Simulation summary

Task: estimate the DFT-PBEsol result for a Pt-for-Au substitution (PtAu) (site 1 of 3) in Al$_{3}$Au$_{4}$Sr$_{2}$Zn (C222, No. 21) (substitution level 1/12).
Answer: substitution energy -0.70 eV

Q: What does BEEF-vdW give for NZr$_{2}$(001) (I4$_{1}$/amd, No. 141) (11.9 Å thin film)?
A: The work function is 3.44 eV.

Q: What does DFT-PBEsol give for Au$_{2}$Ga$_{2}$Y(100) (I4/mmm, No. 139) (4.0 Å thin film)?
A: The density of states within about 0.2 eV of the Fermi energy is 0.637 states/eV per atom.

Task: estimate the HSE06+D3(BJ) result for a neutral H interstitial in AgCN4H4 (P-1) (40-atom cell).
Answer: calculated largest energy gap near the Fermi level 2.485 eV, calculated energy separation between the highest filled and lowest empty states 2.485 eV and M$_{tot}$ per cell 1 Bohr magnetons

Task: estimate the DFT (LDA) result for MoW(111) (Fd$\bar{3}$m, No. 227) (10.9 Å thin film).
Answer: work function 3.92 eV

Q: What does DFT-PBEsol give for Al$_{4}$MgPd$_{5}$ (P4/mmm, No. 123)?
A: The density of states within about 0.2 eV of the Fermi energy is 0.354 states/eV per atom, the polycrystalline shear modulus in the Voigt-Reuss-Hill approximation is 48.81 GPa, the modulus of elasticity (Hill average) is 131.8 GPa, the elastic constant C$_{11}$ is 176.9 GPa, the elastic constant C$_{12}$ is 135.7 GPa and the elastic constant C$_{13}$ is 130.8 GPa.

Q: What does r2SCAN+SOC give for a Ca-for-Pd substitution (CaPd) in 1T-PdTe$_{2}$ (substitution level 1/9)?
A: The density of states within about 0.4 eV of the Fermi energy is 0.490 states/eV per atom.

Q: What does DFT-r2SCAN give for Cu$_{2}$MgS$_{2}$SeSiTe (Cm, No. 8)?
A: The average volume per atom is 21.4 Å3/atom.

Q: What does DFT-PBEsol give for a (101) thin film of BiF$_{2}$Sr$_{2}$ (slab thickness of about 8 Å, surface indexed in the ordered cell)?
A: The unit-cell edge length a is 4.027 angstrom, the b is 14.86 angstrom, the average nearest-neighbour interatomic distance is 2.563 angstrom and the z$_{max}$ − z$_{min}$ of the atomic positions is 6.198 angstrom.

Task: estimate the DFT-HSE06 result for an In-for-Pb substitution (InPb) (site 1 of 2) in LiO$_{6}$Pb$_{2}$Sc (R3, No. 146) (dopant: In, 7.14%).
Answer: M$_{tot}$ per cell 1 Bohr magnetons and maximum site-projected spin moment 0.196 Bohr magnetons

Task: estimate the DFT-PBEsol result for a (110) thin film of BiGdPd (~12 Å thick, outermost Gd replaced by Y).
Answer: magnetization M 1.40 Bohr magnetons per atom

Task: estimate the DFT-PBEsol result for a P-for-Sb substitution (PSb) (site 3 of 4) in Al$_{2}$GaIn$_{3}$Sb$_{6}$ (Pmm2, No. 25) (substitution level 1/24).
Answer: substitution energy -0.32 eV

Q: What does DFT-HSE06 give for a neutral O vacancy in GdNi2O4 (I41/a) (28-atom cell)?
A: The M$_{tot}$ per cell is 34 Bohr magnetons and the maximum site-projected spin moment is 6.946 Bohr magnetons.

Q: What does DFT-HSE06 give for a neutral vacant S site (VS) in PbSSe$_{2}$Sn$_{2}$ (I4/mmm, No. 139) (30-atom supercell, elemental reference states) (remark: doubtful: it includes the strain energy of another functional's geometry)?
A: The formation energy E$_{f}$ is 2.23 eV.

Q: What does r2SCAN+rVV10 give for neutral antisite Ca on the Co sublattice (CaCo) in C$_{2}$CaCoO$_{6}$ (R$\bar{3}$, No. 148) (40-atom supercell)?
A: The calculated largest energy gap near the Fermi level is 1.638 eV and the calculated energy separation between the highest filled and lowest empty states is 1.638 eV.

Task: estimate the DFT-r2SCAN result for a Cd-for-Zn substitution (CdZn) (next to 6 Ag and 4 Zn) in Ag$_{7}$SrZn$_{5}$ (C2, No. 5) (substitution level 1/10).
Answer: unit-cell edge length a 10.77 angstrom, b 9.399 angstrom, c-axis length 5.223 angstrom, avg. dopant–NN distance (10 neighbors) 2.873 angstrom and relative change in volume per atom 1.598 %

Q: What does DFT-r2SCAN give for AlO$_{4}$W(010) (Cmmm, No. 65) (10.0 Å thin film)?
A: The density of states within about 0.2 eV of the Fermi energy is 0.322 states/eV per atom.

Q: What does r2SCAN+rVV10 give for an Ir-for-Co substitution (IrCo) in CoO$_{6}$Sr$_{2}$Ta (Fm$\bar{3}$m, No. 225) (substitution level 1/4) (remark: doubtful)?
A: The substitution energy is 3.26 eV.

Q: What does DFT-PBEsol give for a (10$\bar{1}$0) thin film of Ga$_{3}$RhSn$_{2}$Y$_{3}$ (slab thickness of about 12 Å, surface indexed in the ordered cell)?
A: The work function is 3.44 eV.

Q: What does PET-OMat-S (machine-learned potential) give for Au$_{4}$Fe (I4/mmm, No. 139) (remark: without LO-TO splitting)?
A: The highest-frequency Γ mode without LO–TO splitting is 207 cm-1.

Q: What does PET-MAD-S 1.6 (machine-learned potential) give for neutral antisite Cu on the Si sublattice (CuSi) in BaCuSi (P2$_{1}$3, No. 198) (24-atom supercell, elemental reference states)?
A: The formation energy E$_{f}$ is 1.07 eV.

Task: estimate the DFT-r2SCAN result for a neutral vacant Ru site (VRu) in RuTiZn (I4mm, No. 107) (27-atom supercell, elemental reference states).
Answer: formation energy E$_{f}$ 2.29 eV

Task: estimate the DFT-HSE06 result for H2MnPO5 (P-1).
Answer: M$_{tot}$ per cell 16 Bohr magnetons and maximum site-projected spin moment 3.476 Bohr magnetons

Task: estimate the DFT-PBEsol result for the (110) surface of TiNb (Pm-3m) (13.7 Å film).
Answer: surface energy 2.04 J/m2